Calculated properties

* cubic GdCu₄In (No. 216), Ca(Gd) defect, 1 in 4: PBEsol lattice constant a 7.156 Å, mean distance from the doped site to its 16 nearest neighbours 3.001 Å, change in volume per atom -0.069 %
* monoclinic LiBa₂GaS₄ (No. 11), As(S) defect (site 1 of 3), 1 in 16: HSE06 lattice constant a 7.237 Å, lattice constant b 7.033 Å, lattice constant c 8.313 Å, mean distance from the doped site to its 2 nearest neighbours 2.533 Å, change in volume per atom 1.183 %
* Hf2NbVN4 (Cm): r2SCAN lattice constant a 10.29 Å, lattice constant b 3.121 Å, lattice constant c 5.527 Å, density 10.61 g/cm³, mean distance to the nearest neighbour 2.125 Å, mean distance from Hf to its 6 nearest neighbours 2.202 Å
* cubic NbWMo₂ (No. 216): r2SCAN lattice constant a 6.376 Å, density 12.01 g/cm³, mean distance to the nearest neighbour 2.761 Å, shortest distance between two atoms 2.761 Å
* tetragonal Pt₂Pd₃Cu (No. 123): PBEsol lattice constant a 2.750 Å, lattice constant c 11.24 Å, density 15.10 g/cm³, mean distance to the nearest neighbour 2.671 Å, mean distance from Pd to its 12 nearest neighbours 2.718 Å
* Pt2Ag (P3): r2SCAN lattice constant a 5.597 Å, lattice constant c 6.977 Å
* orthorhombic InBr (No. 63), Pb(In) defect, 1 in 12: PBEsol lattice constant a 4.562 Å, lattice constant b 12.01 Å, lattice constant c 4.410 Å, mean distance from the doped site to its 9 nearest neighbours 3.290 Å, change in volume per atom -0.205 %
* monoclinic La₂W₃O₁₂ (No. 15), Pb(W) defect (4-fold site), 1 in 6: r2SCAN lattice constant a 8.015 Å, lattice constant b 11.85 Å, lattice constant c 11.63 Å, mean distance from the doped site to its 4 nearest neighbours 2.086 Å, change in volume per atom 1.557 %